Crystal & Symmetry & Case & Functional & Remark & Result \\
\hline
BeHg3S4 (100) & I-42m, #121 & thickness t = 11.2 Å & HSE06 hybrid DFT & - & γ_surf 0.52 J/m^2 \\
Sc2Ti2Ge2N (100) & I4/mmm, #139 & thickness t = 6.0 Å & PET-MAD-S 1.6 (machine-learned potential) & - & γ_surf 1.81 J/m^2 \\
Y2PdGe (010) & Amm2, #38 & thickness t = 5.8 Å & HSE12 & - & calculated band-gap energy 0.00 eV \\
MoCoNi2 & Cmcm, #63 & - & MACE-MPA-0 (machine-learned potential) & - & bulk modulus B 232 GPa \\
MoSi2-type Au2Al & I4/mmm & (100) surface, 10.0 Å film & HISS & - & vacuum work function 4.59 eV \\
Nb2MnSi2 & P4/mbm & (100) surface, 12.6 Å film & BEEF-vdW & not the ground state; doubtful: it includes the strain energy of another functional's geometry & γ_surf 2.71 J/m^2 \\
Sc3In3Ga2N8 & P2/m & Sn substituting for Ga (site 2 of 2), 1 in 4 & GGA-PBEsol & - & substitution energy 1.34 eV \\
Hf3Si2 & P4/mbm & - & r2SCAN+SOC & - & N(E) within ~0.4 eV of EF 0.618 states/eV per atom \\
ordered KHgAs0.5Sb0.5 & P3m1, #156 & - & HSE12s & - & calculated energy separation between the highest filled and lowest empty states 0.000 eV \\
ordered In0.6Al0.4P0.8Sb0.2 (11-20) & R3m, #160 & thickness t = 8.3 Å & GGA-PBEsol & - & conduction band minimum below the vacuum level 4.13 eV \\
Ca2Ag & P-62m & - & GGA-PBEsol & - & N(E) within ~0.4 eV of EF 0.737 states/eV per atom \\
InGa5P2As4 & Pm, #6 & - & B3LYP & doubtful: it includes the strain energy of another functional's geometry & ΔH_mix relative to In3PAs2 (Pm) and Ga3PAs2 (Pm) 14.47 meV per atom \\
ordered Ta0.75Nb0.25P & Imm2, #44 & neutral P vacancy (next to 1 Nb and 5 Ta), 32-atom supercell, referenced to the pure elements & GGA-PBEsol & - & E_form 4.48 eV \\
Sr2ZnGa2 (010) & C2/m, #12 & thickness t = 4.7 Å & HSE06 hybrid DFT & - & N(E) within ~0.2 eV of EF 0.489 states/eV per atom \\
ordered Ag3Si0.5Ge0.5Te4 & Pm, #6 & - & r2SCAN meta-GGA & - & average distance from Si to its 4 nearest neighbors 2.539 angstrom; average distance from Ge to its 4 nearest neighbors 2.615 angstrom \\
MgCdHgS3 & - & slab model of the (010) surface, t_film ≈ 8 Å, surface ∥ parent {100}_tet, Se replacing the outermost S & HISS & - & valence band maximum below the vacuum level 6.37 eV \\
Zr3Se4Te2 & - & neutral Se vacancy (site 2 of 2) in a sheet, 27-atom cell, from the pure elements & r2SCAN meta-GGA & - & E_form 3.30 eV \\
ordered AgAl0.25Ga0.75Se2 & P1, #1 & - & HSE06 hybrid DFT & - & E_f -0.62 eV per atom \\
ordered In0.4Ga0.6N & Cm, #8 & neutral In-on-Ga antisite (site 3 of 3), 30-atom supercell, referenced to the pure elements & r2SCAN meta-GGA & - & E_form 0.99 eV \\
IrNi3 & P4/mmm & (110) surface, 5.5 Å film & r2SCAN meta-GGA & - & vacuum work function 5.07 eV \\
A15 Ta3Sn & - & substitutional As impurity at the Sn site, substitution level 1/8 & GGA-PBEsol & - & substitution energy -0.46 eV \\
CsLiCdO2 & P-1, #2 & - & HSEsol & - & calculated band-gap energy 2.82 eV \\
HfSHBr & R3m, #160 & - & HSE06+D3 & - & a-axis length 3.496 angstrom; cell length c 20.06 angstrom; mass density 6.840 g cm⁻³; mean NN distance 2.319 angstrom; average interlayer spacing 6.687 angstrom \\
ScZrSi (100) & P4/nmm, #129 & thickness t = 4.0 Å & r2SCAN+rVV10 & - & γ_surf 1.69 J/m^2 \\